First-principles data

compound	space group	system	method	remark	result
a-Al2O3 on a-In3GaZn2O8	-	Al atom (bonded to 5 O at 1.73 to 2.01 Å; 3.6 Å from the defect's centre; 2.1 Å into the amorphous Al2O3 from the interface) at an O vacancy with added S (charge +6; 1.1 Å into the amorphous In3GaZn2O8 from the interface) in a stack	HSE06 ΔSCF	atoms' shifts narrowly missed their lab check; one small model of the interface; includes a wider rearrangement of the stack; an unsure alignment; atoms move off their sites; the passivant doesn't stay bonded at the defect; the frozen core made Al's shifts 12% off in test molecules	core-level Al 2p binding-energy shift (relative to the same atom without the defect) 1.85 eV
monoclinic hafnium oxide	-	Y–Al defect pair (YHf–AlHf), charge -2, atom: Al with 6 O at 1.86 to 2.12 Å, part of the defect	HSE06 ΔSCF on r2SCAN geometries	such values missed their lab check, which had only other elements	core-level Al 2p binding-energy shift (relative to Al on Hf's site at charge -1) -0.40 eV
Al2O3 layer on the (0001) surface of GaN	-	Al atom (bonded to 4 O at 1.76 to 1.80 Å; 2.5 Å from the defect's centre; 1.6 Å into the amorphous Al2O3 from the interface at the N face (000-1) of GaN) at an N vacancy (charge +1; 0.9 Å into the GaN from the interface at the N face (000-1) of GaN) in a stack	PBEsol ΔSCF on HSE06 geometries	atoms' shifts narrowly missed their lab check; one small model of the interface; the glass has partly ordered; the frozen core made Al's shifts 12% off in test molecules	core-level Al 2p binding-energy shift (relative to the same atom without the defect) 0.69 eV; initial-state part of the Al 2p shift (relative to the same atom without the defect) 0.53 eV; final-state (screening) part of the Al 2p shift (relative to the same atom without the defect) 0.16 eV
rhombohedral lanthanum aluminate	R-3c	vacancy–Ca defect pair (VO–CaLa), charge +1, atom: Al with 5 O at 1.77 to 1.87 Å, 2.1 Å from the defect	PBEsol ΔSCF on r2SCAN geometries	such values missed their lab check, which had only other elements	core-level Al 2p binding-energy shift (relative to the perfect crystal) 0.17 eV